SrCuHfO4 in I4mm, at 7.5 GPa; PBEsol; change in volume: -4.417 %
WMo6C7 in P-6m2, at 4 GPa; PBEsol; change in volume: -1.040 %
ScFe5 in P6/mmm, at 6 GPa; PBE; change in volume: -3.853 %
Ca2ZnO2Cl2 in I4/mmm, at 5 GPa; PBEsol; change in volume: -5.914 %
InGaSSe in P-6m2, at 4 GPa; PBE+D3(BJ); change in volume: -9.034 %
wurtzite MgTe, at 4 GPa; PBEsol; change in volume: -8.705 %
MnWSb2 in P-3m1, at 1.5 GPa; PBE; change in volume: -1.802 %
Mg3Al2O6 in R3m, at 12 GPa; PBEsol; change in volume: -6.293 %